DFT results

When gaseous PbBr (name: lead monobromide) is calculated with ωB97X-D3(BJ), the Pb-Br internuclear distance is 2.577 Å.